Q: What does r2SCAN give for the Mn-N pair (Mn on Ru's site and interstitial N) in Ru (P63/mmc) (96-site supercell, 1.78 Å apart, sharing no host neighbours, N beside 3 Ru) (remark: the functionals find different magnetic states)?
A: The Mn magnetic moment is 2.56 μB and the N magnetic moment is 0.07 μB.